DFT results

Calculations on the gas-phase dissociative ionization e⁻ + GaMe → Ga⁺ + CH3 + 2 e⁻ with r2SCAN-D4//ωB97X-D3(BJ) (remark: not checked against measurements) yield a thermochemical threshold energy at 0 K of 8.66 eV.
Calculations on gaseous HfEt(NMe2) (name: (dimethylamido)(ethyl)hafnium) with B2GP-PLYP-D3(BJ)//ωB97X-D3(BJ) (remark: not checked against measurements; the spin-orbit correction may lower a closed shell slightly too much) yield a vertical ionization energy of 6.16 eV and an adiabatic ionization energy (the cation is rearranged) of 5.84 eV.
With RPBE, we obtain for Ir substituting for Al at the Σ3 (111)[1-10] symmetric tilt grain boundary in IrAl with the CsCl structure (a single antisite in a boundary cell of area 0.62 nm²) (remark: not checked against measurements; the antisite atom relaxes over 1 Å off that site) a segregation energy from a substitutional site in bulk IrAl (negative if bound) (most stable site) of -1.46 eV.
Calculations on an In atom (bonded to 6 O; 3.30 Å from the defect) at interstitial H (charge +1; as a hydroxyl; nearest metals In at 2.5 Å, Zn at 2.6 Å, In at 2.8 Å, In at 2.8 Å and Zn at 2.8 Å) in amorphous indium gallium zinc oxide with an atomic ratio of In:Ga:Zn = 3:1:1 with r²SCAN (remark: not checked against measurements; a learned potential made the glass; includes a lasting rearrangement of the glass; without the cell's charged background, about 0.2 eV higher per unit of positive charge; with the core hole its sign may differ) yield an initial-state In 1s binding-energy shift (relative to its element's mean in the defect-free film) of -0.11 eV and an initial-state In 1s binding-energy shift (relative to the same atom without the defect) of 0.17 eV.
Calculations on a C atom (bonded to 2 H and 2 F) of gaseous difluoromethane (CH2F2) (isolated molecule) with HSE06 ΔSCF on r2SCAN+rVV10 geometries yield a core-level C 1s binding energy (from the vacuum level, calibrated to one measured line) of 296.44 eV and a core-level C 1s binding-energy shift (relative to C bonded to 4 H in gaseous CH4) of 5.60 eV.
Calculations on the reaction SiN* → N* + Si* on Si-terminated TaSi2(10-12) with harmonic transition-state theory on rev-vdW-DF2 (remark: this method missed its lab check on barriers; the surface itself rearranges) yield a log10 of the backward rate constant in s⁻¹ (300 °C, per site at unit coverages) of 6.1.
With RPBE, we obtain for a single Mo adatom at a close-packed step of Ta(110) (remark: the same calculation in r2SCAN+rVV10 missed its lab check on barriers) a hopping barrier on the upper terrace of 0.556 eV, a hopping barrier along the step's foot of 0.517 eV, a barrier for descending the step by a hop, from its upper edge of 1.980 eV, a Ehrlich-Schwoebel barrier by a hop (descent saddle less terrace saddle) of 1.269 eV, a barrier for descending the step by exchange, from its upper edge of 0.408 eV and a Ehrlich-Schwoebel barrier by exchange (descent saddle less terrace saddle) of -0.304 eV.
With optB88-vdW//rev-vdW-DF2, we obtain for the reaction 1/2 [Cu(iPr-amd)]2(g) + 7/2 [Al(CH3)2Cl]2(g) + 7/2 H2(g) → CuAl2(s) + Al(iPr-amd)(CH3)2(g) + 4 Al(CH3)3(g) + 7 HCl(g) (iPr-amd: N,N'-diisopropylacetamidinate) (remark: this method missed its lab check, putting depositions too far uphill) an electronic reaction energy of 11.07 eV, a reaction free energy with each gas at 1 bar (200 °C) of 7.16 eV, a reaction free energy with each gas at 1 bar (300 °C) of 6.39 eV and a reaction free energy with each gas at 1 bar (400 °C) of 5.63 eV.